{"compound": "CsK3Cd2H8", "space_group": "P-3m1", "method": "HSE", "theoretical bandgap energy [eV]": 3.66}
{"compound": "BaSr2CaZn", "space_group": "P4/mmm", "method": "r²SCAN", "theoretical bandgap energy [eV]": 0.00}
{"compound": "CrFe4Pt", "space_group": "F-43m", "method": "HSE", "theoretical bandgap energy [eV]": 0.00}
{"compound": "Cu2AuSbS4", "space_group": "I-42m", "method": "HSE", "theoretical bandgap energy [eV]": 0.31}
{"compound": "BaAu4Ge12", "space_group": "Im-3", "method": "r²SCAN", "theoretical bandgap energy [eV]": 0.00}
{"compound": "RbMnIBr2", "space_group": "P2_1/m", "method": "HSE", "theoretical bandgap energy [eV]": 4.60}
{"compound": "BaAg2SiTe2Se2", "space_group": "C2", "method": "HSE", "theoretical bandgap energy [eV]": 0.81}
{"compound": "CsCuS6", "space_group": "P-1", "method": "HSE", "theoretical bandgap energy [eV]": 1.86, "measured": "band gap 2.2 eV"}